[vdW-DF2] 1T-HfS2 (space group P-3m1), Si substituting for S, 1 in 18 (remark: doubtful: the moment doesn't fit the electron count, so bands are partly filled on this k-mesh): theoretical widest gap near the Fermi level = 0.273 eV, theoretical gap between filled and empty levels = 0.000 eV [experiment: undoped HfS2 (P-3m1): band gap 1.96 eV (indirect)]
[GW (G₀W₀@r2SCAN)] KH4F5 (space group I41/a), Se substituting for F (3-fold site), 1 in 20 (remark: doubtful): theoretical widest gap near the Fermi level = 5.227 eV
[HSE06] WO3 (space group P212121), S substituting for O (site 3 of 3), 1 in 24: theoretical widest gap near the Fermi level = 1.843 eV, theoretical gap between filled and empty levels = 1.843 eV [experiment: undoped WO3 (P21/c): band gap 2.7 eV]
[DSH] orthorhombic BeSiN2, Cr substituting for Si, 1 in 8: theoretical widest gap near the Fermi level = 5.298 eV, theoretical gap between filled and empty levels = 5.298 eV, net spin moment of the cell = 2 μB, largest spin moment on one atom = 1.876 μB
[HISS] BiF3 (space group Pnma), neutral F vacancy (3-fold site), 32-atom cell: theoretical widest gap near the Fermi level = 3.359 eV, theoretical gap between filled and empty levels = 1.723 eV, net spin moment of the cell = 1 μB, largest spin moment on one atom = 0.184 μB
[HSE06] Zn5Cd3Se8 (space group Pmm2): theoretical widest gap near the Fermi level = 1.932 eV, theoretical gap between filled and empty levels = 1.932 eV
[PBE0] Zn3MgS2Se2 (space group R3m), neutral Se-on-S antisite defect (next to 1 Mg and 3 Zn), 32-atom cell: theoretical widest gap near the Fermi level = 3.385 eV, theoretical gap between filled and empty levels = 3.385 eV
[MVS] PtSSe (space group C2/m), Te substituting for Se (site 1 of 2), 1 in 8: theoretical widest gap near the Fermi level = 0.485 eV, theoretical gap between filled and empty levels = 0.485 eV